Computed values

1. the reaction H2O* + O* → 2 OH* on Mo(110) precovered with 10.7 O per nm², 1.12 nm² cell: harmonic transition-state theory on r2SCAN+rVV10//rev-vdW-DF2 (remark: the same calculation in rev-vdW-DF2 missed its lab check on clean surfaces' barriers; the layer rearranges into a lower form than its reference; the layer has a lower arrangement that the search missed) log₁₀(k1/s⁻¹), forward step, per site with θ = 1 for each adsorbed reactant, T = 200 °C 8.7, log₁₀(k1/s⁻¹), forward step, per site with θ = 1 for each adsorbed reactant, T = 300 °C 9.3, log₁₀(k1/s⁻¹), forward step, per site with θ = 1 for each adsorbed reactant, T = 400 °C 9.7
2. H-transfer step from adsorbed CH₃CH₂OH to the Ru(0001) surface, CH₃CH₂OH* → CH₃CHOH* + H*: harmonic transition-state theory on r2SCAN+rVV10//rev-vdW-DF2 (remark: the same calculation in rev-vdW-DF2 missed its lab check on barriers) log₁₀ of the forward rate constant kf (s⁻¹) at 200 °C 6.9, log₁₀ of the forward rate constant kf (s⁻¹) at 300 °C 7.9, log₁₀ of the forward rate constant kf (s⁻¹) at 400 °C 8.5, log10(k_rev/s⁻¹) at 300 °C, per site at unit coverages 5.0, log10 of the reactive sticking coefficient at 300 °C -0.3
3. Cl-transfer step from adsorbed SiCl₂ to the Rh(211) surface, SiCl₂* → SiCl* + Cl*: harmonic transition-state theory on r2SCAN+rVV10//rev-vdW-DF2 (remark: the same calculation in rev-vdW-DF2 missed its lab check on barriers; the slab's lower magnetic state isn't used) log₁₀ of the forward rate constant kf (s⁻¹) at 200 °C 12.1, log₁₀ of the forward rate constant kf (s⁻¹) at 300 °C 12.2, log₁₀ of the forward rate constant kf (s⁻¹) at 400 °C 12.2, log10(k_rev/s⁻¹) at 300 °C, per site at unit coverages 0.5, log10 of the reactive sticking coefficient at 300 °C 0.0